Calculated properties

Within DFT-PBEsol, GdCuO2 (space group #194) (-2% equibiaxial strain in (0001)) is found to have a net magnetic moment of 1.75 μB per atom.
Within DFT-HSE06, MnSeF (space group #156) (shear strain of +0.75% between the [11-20] and [1-100] directions) is found to have a net magnetic moment of 1.33 μB per atom.